Simulation summary

adsorbate-free Co (0001) facet, surface Co atom (bonded to 9 Co, and to S of the adsorbate; 0.1 Å above the adsorbate-free surface's top heavy atom; one of 3 alike) beside reacted EtSH (split into C2H5S (on Co) and H (on Co)), surface coverage 1.19 nm⁻²; PBEsol ΔSCF on r²SCAN+rVV10 geometries (remark: its lab check passed, but had no case like this; its calibration, in a metal, may not carry over; other products may be lower; about the mean of a spin-split line); Co 2p3/2 binding energy (referenced to the Fermi level, calibrated to one measured line): 778.23 eV
adsorbate-free (111) surface of CoSi₂ with Si/Co/Si as its top three atomic layers, surface Co atom (bonded to 7 Si, and to Si of the adsorbate; 0.5 Å below the adsorbate-free surface's top heavy atom) beside intact adsorbed SiF2, surface coverage 0.91 nm⁻²; PBEsol ΔSCF on r²SCAN+rVV10 geometries (remark: its lab check passed, but had no case like this; its calibration, in a metal, may not carry over); Co 2p3/2 binding energy (referenced to the Fermi level, calibrated to one measured line): 778.61 eV